Computed values

The neutral Zn self-interstitial (Zn_i) in Ga3InZn4La2 (P-4m2) (supercell size: 30 atoms) was studied in DFT-HSE06, where its density of states within about 0.4 eV of the Fermi level equals 0.213 states/eV per atom.
Measurements on CrB (orthorhombic, Bf type, Cmcm) find a band gap of 0 eV (metallic, no gap). tetragonal CrB (I41/amd) was studied in HISS, where its calculated band gap equals 0.00 eV.
Neutral interstitial C (C_i) in Pd3IrNb4Si4 (Pm) (24-atom supercell, elemental reference states) was studied in mBEEF (remark: doubtful: it includes the strain energy of another functional's geometry), where its formation energy equals 1.91 eV.
Within DFT-HSE06, Ru3Ir2Cu2Al3 (P-1) is found to have a density of states within about 0.4 eV of the Fermi level of 0.614 states/eV per atom.
Within DFT (LDA), the (11-20) surface of Li2PbF6 (P-31m) (7.6 Å film) is found to have an ionization energy of 7.78 eV.
Se substituting for N in CN (Pnnm) (1 in 32) was studied in DFT-PBEsol, where its substitution energy equals 8.88 eV.
Al2Ag4La (I4/mmm) was studied in MS-B86bl, where its density of states within about 0.2 eV of the Fermi level equals 0.389 states/eV per atom.
Within DFT (LDA), a two-dimensional crystal of Mn2NbS6 (C2/m) (1 ML) is found to have a work function of 5.75 eV.